First-principles data

We ran transition-state theory on RPBE//r²SCAN+rVV10 on the etch step (*CH2)2(*O)SiF + H2O(g) → (*CH2)(*O)SiF(OH) + *CH3 (H2O breaking the Si-C back bond; CH2 in place of two of the site's O neighbours) on hydroxylated α-cristobalite SiO2(101) surface with a single-silanol density of 4.9 OH/nm² (cell area 1.63 nm²) (remark: r2SCAN+rVV10 missed its lab check on barriers) and found that its log10 of the rate in s⁻¹ at which a free site reacts over the barrier with the gas at 1 Torr, 25 °C is -35.8, its log10 of the rate in s⁻¹ at which a free site reacts over the barrier with the gas at 1 Torr, 250 °C is -19.7, its log10 of the rate in s⁻¹ at which a free site reacts over the barrier with the gas at 1 Torr, 600 °C is -11.1, its log10 of the first-order rate constant in s⁻¹ for reaction of the adsorbed reactant at 25 °C is -28.8 and its log10 of the first-order rate constant in s⁻¹ for reaction of the adsorbed reactant at 250 °C is -11.3.